Simulation summary

formula  symmetry  case  theory  remark  result
β-N4Si3  -  Ir incorporated on the Si sublattice, charge -1, spin 1, about Cs symmetry, nucleus: Ir with 5 N at 1.94 to 2.51 Å, part of the defect and with the most spin  DD-PBE0 on HSE06 geometries  transition-metal guests' couplings missed their lab check; the ground state is unsure; the orbital term is left out, and may be large; the isotropic part lacks core polarization  anisotropic ¹⁹³Ir hyperfine constant b (A∥ = a + 2b) -22.5 MHz
cubic Y2O3  Ia-3  Hf on Y's site next to interstitial O, charge 0, spin 1/2, on the Y site with 6 O at a mean 2.28 Å, about C1 symmetry, nucleus: Y with 7 O at 2.24 to 2.49 Å, 2.29 Å from the atom with the most spin  HSE  this charge is never the stable one; the isotropic part lacks core polarization  isotropic hyperfine constant a of yttrium-89 7.82 MHz; Y-89 axial HFCC b (A∥ = a_iso + 2b) -0.67 MHz
fluorinated (-111)-oriented surface of monoclinic-phase HfO2 with fluorine at 18.3 atoms per square nanometre  -  one impact of a neutral 75 eV Ar atom, normal incidence (polar angle 0°), impact parameter 0.1 Å to the highest atom (F), 0.08 Å to F 1.8 Å above the top and 0.69 Å to Hf at the top, slab temperature 0 K, depths below the host's topmost atom, negative above  r²SCAN molecular dynamics  one trajectory, not a mean  depth coordinate of the projectile at time 56.8 fs -2.15 Å; depth coordinate of the projectile at time 98.3 fs -2.40 Å; depth coordinate of the projectile at time 139.5 fs -2.78 Å; depth coordinate of the projectile at time 181.9 fs -3.21 Å
a single Zr adatom at an A step (with a square microfacet) of Ir(111)  -  -  RPBE  the same calculation in r2SCAN+rVV10 missed its lab check on metal adatoms  Ead at the lower side of the step edge (isolated-atom reference, negative = stable) -8.443 eV